First-principles data

We ran DFT-PBEsol on the band of the symmetric Si-C stretch of CH3 bonded to Si (mixed with the symmetric Si-O stretch of O bonded to two Si; one mode per cell) at the reacting site before the step O-SiMe3* + SiCl4 → O-SiCl3* + SiMe3Cl (earlier: SiMe3(NMe2) binds at O-H and loses NMe2 as HNMe2) on α-cristobalite SiO2(101) with 4.9 single silanols per nm² (1.6 nm² cell) and found that its avg. bond length (stretching bonds) is 1.864 Å.